DFT results

The point defect V<sub>N</sub> in α-GaN (charge 0, spin 1/2, about Cs symmetry, nucleus: Ga with 3 N at 1.94 to 2.00 Å, 2.96 Å from the atom with the most spin) was studied in DD-PBE0 on HSE06 geometries, where its quadrupole coupling eQVzz/h of ⁶⁹Ga equals 24.7 MHz and its net spin on the atom (in its Voronoi cell) equals 0.127 electrons.